Computed values

GGA-PBEsol predicts that In₂Al₃Sb₅ (space group Imm2) has a formation energy of -0.10 eV atom⁻¹. WC predicts that Al5N2P3 (space group Imm2) has a formation energy of -0.84 eV atom⁻¹. N12 gives In₂Ti₂O₇ (space group C2/m) (remark: doubtful: it includes the strain energy of another functional's geometry) a formation energy of -2.34 eV atom⁻¹. DFT-LDA predicts that Zr₂TiTe₆ (space group C2/m) (remark: doubtful: it includes the strain energy of another functional's geometry) has a formation energy of -0.80 eV atom⁻¹. PET-OMat-S (machine-learned potential) gives ScHfN₂ (space group P6₃/mmc) a formation energy of -1.91 eV atom⁻¹. TM gives CaSb2SnO6 (space group R3) a formation energy of -1.85 eV atom⁻¹. HSE gives Fe₄AlGe₃ (space group Im-3m) a formation energy of 0.43 eV atom⁻¹. r²SCAN predicts that MoRu₃Co₂ (space group P-6m2) has a formation energy of 0.19 eV atom⁻¹. DFT-LDA gives CaAuMgSi2 (space group I-4m2) a formation energy of -0.55 eV atom⁻¹. rVV10 gives VWSe₂Te₂ (space group P3m1) a formation energy of -0.31 eV atom⁻¹. DFT-LDA gives Pb₄SSe₂Te (space group P2/m) a formation energy of -0.50 eV atom⁻¹. vdW-DF3-opt1 gives Sc₃Pd₂Cu (space group P4/mmm) a formation energy of -0.72 eV atom⁻¹. BEEF-vdW gives B2 AuMg a formation energy of -0.58 eV atom⁻¹. RPA@r2SCAN gives ferroelectric NaNO₂ a formation energy of -0.94 eV atom⁻¹. In the lab, it shows a formation enthalpy of -359 kJ/mol (rhombic, 298 K). HSE predicts that Hf₄In₂CO (space group P-3m1) has a formation energy of -1.00 eV atom⁻¹. DFT-LDA gives HgZnS₂ (space group P3m1) a formation energy of -0.56 eV atom⁻¹. GGA-PBEsol predicts that Mn3PtN (space group P-4m2) has a formation energy of -0.44 eV atom⁻¹. DFT-LDA predicts that RbAgZnSe₂ (space group Cmme) (remark: doubtful: it includes the strain energy of another functional's geometry) has a formation energy of -0.62 eV atom⁻¹. r2SCAN+D3(BJ)-ATM predicts that Ba₂AlIn₃Se₄Te₄ (space group Pm) has a formation energy of -1.13 eV atom⁻¹. HSE gives TiTaCr4 (space group F-43m) a formation energy of 0.58 eV atom⁻¹. r²SCAN predicts that Hg2SiS4 (space group I-42m) has a formation energy of -0.48 eV atom⁻¹. r²SCAN gives GaAl₄Sb₅ (space group I-4m2) a formation energy of -0.24 eV atom⁻¹. rVV10 gives Ca₂ICl₃ (space group Cm) a formation energy of -2.45 eV atom⁻¹. HSE gives CsNaHgTe₂ (space group I-4m2) a formation energy of -0.84 eV atom⁻¹.